First-principles data

| formula | system | functional | remark | ΔBE(O 1s) relative to the O mean in the defect-free film [eV] |
|---|---|---|---|---|
| a-InGaZnO₄ model prepared by cooling at 270 K/ps | O atom (neighbours Zn at 1.88 Å (which has 4 O), Zn at 1.96 Å (4 O), Zn at 2.00 Å (3 O), Zn at 2.02 Å (4 O); 3.57 Å from the defect) at an O vacancy holding one H (charge -1; as H on metal; the missing O was bonded to 1 In, 1 Ga and 2 Zn; nearest metals Zn at 1.7 Å, Zn at 1.8 Å, Ga at 1.8 Å, In at 2.6 Å and Zn at 3.3 Å) | HSE06 ΔSCF on r2SCAN geometries | not checked against measurements; a learned potential made the glass; it may ionize in a larger cell; metals trap two of the electrons, and in HSE06 such forms are almost never as stable as charge +1; without the cell's charged background, about 0.2 eV higher per unit of positive charge | -0.47 |